compound	space group	functional	result
CaZn3In	Cmme, No. 67	r2SCAN	elastic modulus c55 32.2 GPa; elastic modulus c66 31.1 GPa
GaPO4	I-4	r2SCAN	elastic modulus c11 59.7 GPa; elastic modulus c12 -9.9 GPa; elastic modulus c13 22.9 GPa; elastic modulus c33 58.5 GPa; elastic modulus c44 20.7 GPa; elastic modulus c66 18.8 GPa
Y2Ir2Ga3	C2/m, No. 12	r2SCAN	PDOS(E_F) of yttrium 4d orbitals per eV per atom of Y 0.53; PDOS(E_F) of iridium 5d orbitals per eV per atom of Ir 0.31; PDOS(E_F) of gallium 4s orbitals per eV per atom of Ga 0.037; PDOS(E_F) of gallium 4p orbitals per eV per atom of Ga 0.33
MnPd5Sb	P4/mmm, No. 123	r2SCAN	hyperbolic bandwidth 0.00 eV; average interband ε₂ between 800 and 2500 nm 28
Ag3SiF8	C222, No. 21	r2SCAN	Curie–Weiss temperature 138 K
ZnWF6	R-3, No. 148	r2SCAN+U	mean W spin moment together with the spin it induces in its surroundings 2 Bohr magnetons
Au2InBi	Pmmn, No. 59	r2SCAN	real dielectric function ε_1(633 nm) -22; imaginary part of the dielectric function at 633 nm 19
Ba4LaRu3O12	Cm, No. 8	r2SCAN	volumetric mass density 6.45 g cm⁻³
SrAu3Si2	C2/m, No. 12	r2SCAN	calculated band gap in the presence of spin-orbit coupling 0.00 eV
Sc4NiGe8	Pmm2, No. 25	r2SCAN	formation energy -0.57 eV per atom
EuPtAl2Ge	I4mm	r2SCAN	calculated E_g 0.00 eV
C14H8CuN8	Cc, No. 9	r2SCAN+rVV10	mean Bader charge on copper atoms 1.22 e; mean Bader charge on carbon atoms 0.65 e; mean Bader charge on nitrogen atoms -1.41 e; mean Bader charge on hydrogen atoms 0.11 e